First-principles data

formula & space group & system & theory & remark & result \\
\hline
monoclinic HfO$_2$ & - & substitutional Sr impurity at the Hf site next to a substitutional Nb impurity at the Hf site, charge 0, spin 1/2, about C1 symmetry, nucleus: Hf with 7 O at 1.97 to 2.41 Å, 2.09 Å from the atom with the most spin & HSE & this charge is never the stable one & net spin within the atom's Voronoi cell -0.013 electrons; s-orbital spin population in the atom's PAW sphere -0.001 electrons; l = 1 component of the spin population in the atom's PAW sphere -0.001 electrons; d-projected spin magnetization within the atom's PAW sphere -0.013 electrons \\
alpha-Al$_2$O$_3$ & - & substitutional Hf impurity at the Al site next to a substitutional C impurity at the Al site, charge +1, spin 1/2, about C3 symmetry, nucleus: Hf with 6 O at 1.99 to 2.08 Å, part of the defect, 3.09 Å from the atom with the most spin & PBEsol on HSE06 geometries & this charge is never the stable one & net spin within the atom's Voronoi cell 0.008 electrons \\
rutile SnO$_2$ & P4$_2$/mnm, #136 & substitutional Cr impurity at the Sn site, charge +2, spin 1, about C2v symmetry, nucleus: Cr with 6 O at 1.67 to 2.26 Å, part of the defect and with the most spin & HSE & - & net spin within the atom's Voronoi cell 1.190 electrons; s-orbital spin population in the atom's PAW sphere 0.008 electrons; l = 1 component of the spin population in the atom's PAW sphere 0.010 electrons; d-projected spin magnetization within the atom's PAW sphere 1.185 electrons \\
4H-SiC & - & substitutional vanadium impurity at the Si site next to a substitutional F impurity at the C site, 4H polytype, charge +1, spin 3/2, on the hexagonal site of C and the quasi-cubic site of Si, about C1 symmetry, nucleus: Si with 4 C at 1.86 to 1.89 Å, 3.12 Å from the atom with the most spin & HSE & this charge is never the stable one; a state with opposed spins is lower; the ground state is unsure & net spin within the atom's Voronoi cell 0.017 electrons; s-orbital spin population in the atom's PAW sphere 0.004 electrons; l = 1 component of the spin population in the atom's PAW sphere 0.005 electrons; d-projected spin magnetization within the atom's PAW sphere 0.001 electrons \\
rutile TiO$_2$ & P4$_2$/mnm, #136 & H at an interstitial site next to a substitutional Ga impurity at the Ti site, charge -1, spin 1/2, about C1 symmetry, nucleus: Ti with 6 O at 1.86 to 2.05 Å, 2.88 Å from the atom with the most spin & DD-PBE0 on HSE06 geometries & - & net spin within the atom's Voronoi cell 0.098 electrons \\
wurtzite GaN & - & F at an interstitial site next to a substitutional Zn impurity at the Ga site, charge -1, spin 1/2, about Cs symmetry, nucleus: F with 1 Zn at 1.96 Å, 1 N at 2.19 Å and 2 Ga at 2.20 Å, part of the defect, 2.19 Å from the atom with the most spin & r2SCAN on HSE06 geometries & - & net spin within the atom's Voronoi cell 0.073 electrons \\
hexagonal La$_2$O$_3$ & P$\bar{3}$m1, #164 & O-site vacancy next to a substitutional F impurity at the O site, charge -3, spin 1, on the O site with 6 La at a mean 2.73 Å and the O site with 4 La at a mean 2.39 Å, about C1 symmetry, nucleus: La with 6 O at 2.31 to 2.72 Å and 1 F at 2.95 Å, 3.83 Å from the atom with the most spin & DD-PBE0 on HSE06 geometries & the ground state is unsure & net spin within the atom's Voronoi cell 0.157 electrons \\
baddeleyite (ZrO$_2$) & - & substitutional Ta impurity at the Zr site next to a substitutional Mg impurity at the Zr site, charge -2, spin 1/2, about C1 symmetry, nucleus: Ta with 7 O at 2.00 to 2.25 Å, part of the defect and with the most spin & PBEsol on HSE06 geometries & - & net spin within the atom's Voronoi cell 0.456 electrons \\
bixbyite In$_2$O$_3$ & Ia$\bar{3}$, #206 & substitutional Tc impurity at the In site, charge +3, spin 1/2, on the In site with 6 O at a mean 2.19 Å, about C2 symmetry, nucleus: In with 5 O at 2.08 to 2.20 Å, 3.48 Å from the atom with the most spin, mean of 2 alike & PBEsol on HSE06 geometries & - & net spin within the atom's Voronoi cell 0.001 electrons \\
zinc-blende GaAs & F-43m & Mn on Ga's site, charge -1, spin 5/2, about Td symmetry, nucleus: Ga with 4 As at 2.42 to 2.47 Å, 4.02 Å from the atom with the most spin, mean of 12 alike & DD-PBE0 on HSE06 geometries & - & net spin within the atom's Voronoi cell 0.014 electrons \\
low quartz (SiO$_2$) & - & Li at an interstitial site next to a substitutional N impurity at the O site, charge +1, spin 1/2, about C1 symmetry, nucleus: Si with 3 O at 1.60 to 1.61 Å and 1 N at 1.73 Å, 1.73 Å from the atom with the most spin & PBEsol on HSE06 geometries & - & net spin within the atom's Voronoi cell 0.002 electrons \\
zinc-blende GaP & F$\bar{4}$3m, #216 & H at an interstitial site next to a substitutional Te impurity at the P site, charge +1, spin 1/2, about Cs symmetry, nucleus: P with 4 Ga at 2.36 to 2.37 Å, 2.36 Å from the atom with the most spin, mean of 2 alike & PBEsol on HSE06 geometries & this charge is never the stable one & net spin within the atom's Voronoi cell 0.039 electrons \\